| Crystal | Method | Mo-P distance in the transition state (breaking bond) [Å] | Magnitude of the transition state's imaginary frequency (rigid slab) [cm-1] | Net Bader charge on the adsorbate in the transition state [e] | Zero-point correction to the forward barrier [eV] |
|---|---|---|---|---|---|
| the reaction Mo(PF)* → Mo* + PF* on Mo(110) | rev-vdW-DF2 | 4.17 | 105 | -0.69 | 0.00 |
| elementary step Mo(PF$_3$)$_2$* + * → Mo(PF$_3$)* + PF$_3$* on Si-terminated Mo$_3$Si(110) | rev-vdW-DF2 | 3.21 | 116 | 0.00 | -0.04 |